Computed values

Compound	Symmetry	Case	Theory	Remark	Result
LaIrPdSb2	Cmme	Pb incorporated on the Sb sublattice (4-fold site), 1 out of 12	mBEEF	-	average DOS within approximately ±0.4 eV of the Fermi level 0.449 states/eV per atom
ZrTi2WC4	C2/m	-	HISS	-	average DOS within approximately ±0.4 eV of the Fermi level 0.226 states/eV per atom
La8RuIrPt2	P2/m	Au incorporated on the Pt sublattice, 1 out of 8	PBEsol	-	average DOS within approximately ±0.4 eV of the Fermi level 1.056 states/eV per atom
Fe6BGe2	P-62m	Si substituting for Ge, 1 in 6	N12	-	average DOS within approximately ±0.4 eV of the Fermi level 0.782 states/eV per atom; degree of spin polarisation around EF -48.55 %; net spin magnetization integrated over the cell 36.46 Bohr magnetons; largest atomic spin magnetic moment 2.172 Bohr magnetons
Co3GaAl3	R-3m	In incorporated on the Ga sublattice, 1 out of 4	HSE06	-	average DOS within approximately ±0.4 eV of the Fermi level 0.265 states/eV per atom; degree of spin polarisation around EF 22.17 %; net spin magnetization integrated over the cell 5.159 Bohr magnetons; largest atomic spin magnetic moment 0.742 Bohr magnetons
A15 Mo3Sn	Pm-3n	As substituting for Sn, 12.5% As	WC	-	average DOS within approximately ±0.4 eV of the Fermi level 0.588 states/eV per atom
InBi	P4/nmm	Hf substituting for In, 1 in 16	r2SCAN	-	average DOS within approximately ±0.4 eV of the Fermi level 0.271 states/eV per atom
D0a Cu3Al	-	-	r2SCAN+D3(BJ)-ATM	-	average DOS within approximately ±0.4 eV of the Fermi level 0.287 states/eV per atom
Ba3SrPt	R-3m	Ca substituting for Sr, 1 in 7	PBEsol	-	average DOS within approximately ±0.4 eV of the Fermi level 0.778 states/eV per atom
Sr2Au4Al3Ge	P-4m2	-	HSE12s	-	average DOS within approximately ±0.4 eV of the Fermi level 0.358 states/eV per atom
Rh3Ga4	R-3m	-	HISS	-	average DOS within approximately ±0.4 eV of the Fermi level 0.339 states/eV per atom
Ba2SrMgO	P4/mmm	Y incorporated on the Ba sublattice, 1 out of 12	r2SCAN+rVV10	-	average DOS within approximately ±0.4 eV of the Fermi level 0.730 states/eV per atom
Ba2AuIn4Ge3	P-4m2	neutral vacant Ge site (4-fold site), supercell of 30 atoms	PBEsol	doubtful: it relaxed to a cell whose proportions differ from the given one's by over 8%	average DOS within approximately ±0.4 eV of the Fermi level 0.416 states/eV per atom
Mg3YSc3	P63/m	-	OFR2	-	average DOS within approximately ±0.4 eV of the Fermi level 1.379 states/eV per atom
BaIn4Ga3	P4/mmm	Rb incorporated on the Ba sublattice, 1 out of 4	r2SCAN+SOC	-	average DOS within approximately ±0.4 eV of the Fermi level 0.291 states/eV per atom
SnGe5Si8	R3m	neutral Ge interstitial, 42-atom cell	PBEsol	-	average DOS within approximately ±0.4 eV of the Fermi level 0.148 states/eV per atom